Simulation summary

According to DFT (r2SCAN), CsRu₂O₆ (Fd3̄m) has a compression modulus of 131 GPa.
According to hybrid DFT (HSE06), Na₃GaSiO₅ (Pna2₁) has a theoretical E_gap of 4.86 eV.
At the r²SCAN+rVV10 level, Hg₃As₂Se₆ (I4̄3m) shows a mass per unit volume of 6.16 g/cm³, an energy relative to competing phases of 23 meV per atom and a cohesive energy E_c of 2.40 eV/atom.
According to RPBE, a (101)-oriented surface of TbNiSn (Pnma) has a RPBE-calculated carbon adsorption energy ΔE_C* of 2.25 eV.
At the DFT (r2SCAN) level, a (31̄2̄1)-oriented surface of La₅Th₃Ge₆ (R3) shows a surface formation energy of 1.08 J m⁻².
According to r²SCAN+rVV10, KCuTe (P63/mmc) has a net spin moment of 0.00 μ_B/atom.
According to DFT (r2SCAN), MgCdZnAs₂ (P4₂/nmc) has a mass per unit volume of 5.05 g/cm³, an energy relative to competing phases of 25 meV per atom and a cohesive energy E_c of 2.38 eV/atom.
According to DFT (r2SCAN), Ti₃N₄ (Cmmm) has a formation energy of -1.50 eV/atom.
According to r²SCAN+rVV10, ZnGaOF3 (Pmn21) has a compression modulus of 140 GPa.
According to r²SCAN, against HSE06's band edges, interstitial Cu in Ca2TiGeO6 (P21/c) has a deepest defect transition level, from the nearer of the VBM and CBM of 2.15 eV.
At the DFT (r2SCAN) level, Mg₂Zn (Fddd) shows a formation energy of -0.08 eV/atom.
According to DFT (r2SCAN), CoIrP₄ (P2₁) has a mass per unit volume of 7.32 g/cm³, an energy relative to competing phases of 31 meV per atom and a cohesive energy E_c of 4.87 eV/atom.
According to DFT (r2SCAN), NiRuSb₆ (Pn3̄) has a net spin moment of 0.00 μ_B/atom.
According to DFT (r2SCAN), Ba₂₄PaZr₂TcO₃₂ (P4/mmm) has a formation energy of -2.89 eV/atom.
According to DFT (r2SCAN), a (331)-oriented surface of ZrRuPo (F4̄3m) (remark: may be polar) has a surface formation energy of 1.40 J m⁻².
At the DFT (r2SCAN) level, delafossite AuAlO₂ (R3̄m) shows a theoretical smallest valence-to-conduction band separation at the same k-point of 2.25 eV.
According to DFT (r2SCAN), Y₂Be₂SiO₇ (P2₁) has a compression modulus of 166 GPa.
At the DFT (r2SCAN) level, a (0001)-oriented surface of Hf₃TaWSi₃N (P6̄c2) shows a workfunction of 3.82 eV.
At the r²SCAN+rVV10 level, a (001)-oriented surface of Cs₁₀Mg₇Zn₃As₁₀ (P4̄m2) shows a CBM depth below vacuum (semi-local functional) of 0.51 eV and a depth of the valence band maximum below the vacuum level in semilocal DFT of 1.38 eV.
According to a search for hops corrected in HSE06 (with a learned potential, which alone relaxed some or all structures), PbFCl-type BiOBr (ion: Br, by: vacancy, directions: 1) has a HSE06 hybrid-functional diffusion barrier of bromine vacancies along the easiest route of 0.83 eV.
At the DD-r²SCANH with spin-orbit coupling level, Li₃Cu₃Zn₂Al₆SeS₁₃ (P1) shows a theoretical E_gap of 3.64 eV.
According to DFT (r2SCAN), CoNiPt (P2/m) has a theoretical E_gap of 0.00 eV.
According to DFT (PBEsol), MgPtZn2 (I4/mmm) has a net spin moment of 0.00 μ_B/atom.
At the DFT (r2SCAN) level, a (022̄1)-oriented surface of ScFeOs₂Al₂ (P3̄m1) (remark: perhaps lowered by a distortion) shows a surface formation energy of 2.22 J m⁻².